First-principles data

Formula	Space group	System	Theory	Remark	Result	expt.
orthorhombic calcium chloride	Pnnm, #58	-	LDA	-	mh* (harmonic average over directions) 1.043 m_e	-
ordered Mg0.5Zn0.5SiO3	R3, #146	-	optB88-vdW+U	doubtful	mh* (harmonic average over directions) 2.540 m_e	-
Sn3SiO8	C2	on the lattice of SiGe3O8	LDA	-	mh* (harmonic average over directions) 2.180 m_e	-
anatase TiO2	I41/amd	-1% biaxial strain in the (100) plane	GFN1-xTB (tight binding)	doubtful	mh* (harmonic average over directions) 1.190 m_e	unstrained TiO2 (anatase, I41/amd): hole mass = 0.8 m_e
ordered Hf0.5Zr0.25Ti0.25O2	P-42m, #111	biaxially strained by +2.4% in the (001) plane, cell otherwise fixed	r2SCAN	doubtful	mh* (harmonic average over directions) 2.578 m_e; strain energy Es 20.15 meV atom⁻¹	-
Al4 As5 Ga2 P1	P3m1, #156	-	PBE+D3(BJ)	-	mh* (harmonic average over directions) 0.217 m_e	-
In2Ga2AlP5	C2	C2 order	r2SCAN	-	mh* (harmonic average over directions) 0.247 m_e; E − E(Imm2 ordering) -0.727 meV atom⁻¹	-
ordered WS1.5Se0.5	P3m1, #156	uniaxially strained by +3% along [11-20]	GFN1-xTB (tight binding)	-	mh* (harmonic average over directions) 0.665 m_e; strain energy Es 8.590 meV atom⁻¹; tension-positive uniaxial stress 5.064 GPa	-
Ga2 In1 P3	I-4m2, #119	uniaxially strained by -3.6% along [100]	r2SCAN	-	mh* (harmonic average over directions) 0.227 m_e; strain energy Es 11.92 meV atom⁻¹; tension-positive uniaxial stress -4.905 GPa	-
K1 O2 Sc1	I41/amd, #141	-	LDA	doubtful	mh* (harmonic average over directions) 2.046 m_e	-
NdOBr	Cmme	-	PBEsol	doubtful: the gap is so narrow that the bands may be inverted	mh* (harmonic average over directions) 8.383 m_e	-
Al1 N2 Y1	P-4m2, #115	-	PBEsol	-	mh* (harmonic average over directions) 1.137 m_e	-